Computed values

* CrTi2HfC2N2 (Cm), Cm order with 42% unlike pairs: HSE06 calculated band gap 0.00 eV